Simulation summary

a freestanding AlN thin film with (110) surfaces and 10 cation layers derived from the Fm-3m rocksalt structure (before adsorption) was studied in r2SCAN+rVV10 (remark: not checked against measurements), where its tensile surface stress along the 2.85 Å in-plane lattice vector (compression negative) equals -8.64 N/m, its diagonal component of the surface stress tensor perpendicular to the 2.85 Å lattice vector (tension taken as positive) equals 10.99 N/m and its magnitude of the surface shear stress along the 2.85 Å cell edge equals 0.01 N/m.